Q: What does DFT-PBEsol give for CuAg7Ge in Imm2?
A: The computed bandgap energy is 0.0 eV.

Q: What does DFT-HSE06 give for LaCo2B2 in I4/mmm?
A: The volume per atom is 13 Å³/atom.